DFT results

CaCu3S3 [R-3], Pb dopant on a Ca site (PbCa), 1 in 4 | PBEsol | density of states within about 0.4 eV of the Fermi level: 0.585 states/eV per atom
Hf3TiSe6Te2 [P2/m] | HSE12s | density of states within about 0.4 eV of the Fermi level: 0.144 states/eV per atom
TiV2Cr [P4/mmm], neutral H interstitial, 32-atom cell | HSE06 | density of states within about 0.4 eV of the Fermi level: 0.945 states/eV per atom
Ba2MgBiO6 [Fm-3m], neutral interstitial H (H_i), 30-atom cell | r2SCAN | density of states within about 0.4 eV of the Fermi level: 0.628 states/eV per atom
BaOsBiO6 [P312], neutral O monovacancy (VO), 27-atom cell | r2SCAN | density of states within about 0.4 eV of the Fermi level: 0.184 states/eV per atom | spin polarisation near the Fermi level: 70.13 % | net spin moment of the cell: 5 μB
CoPd2Cu3Sn2 [Pmmm] | r2SCAN | density of states within about 0.4 eV of the Fermi level: 0.565 states/eV per atom
Ca2HfPt7P3 [F222] | AM05 | density of states within about 0.4 eV of the Fermi level: 0.337 states/eV per atom
CuIn4 [C2/m], neutral Cu vacancy, 30-atom cell | HSE12s | density of states within about 0.4 eV of the Fermi level: 0.373 states/eV per atom